{"formula": "Sn3PtSSe7", "sg": "Cm", "xc": "GW (G0W0@r2SCAN)", "calculated smallest direct gap [eV]": 1.201}
{"formula": "InPd6Te", "sg": "P4/mmm", "xc": "PET-OMat-S (machine-learned potential)", "formation energy [eV/atom]": -0.34}
{"formula": "Bi4CsTe6", "sg": "C2/m", "case": "-1% biaxial strain in the (100) plane", "xc": "HSEsol", "calculated smallest direct gap [eV]": 0.745, "hole mass (harmonic mean over directions) [m_e]": 0.148, "lab value": "unstrained Bi4CsTe6 (C2/m): band gap 0.1 eV (approximate value)"}
{"formula": "LiSc2Mg2", "sg": "I4/mmm", "case": "+3% biaxial strain in the (100) plane", "xc": "PBEsol", "volume [Å³/atom]": 22.3}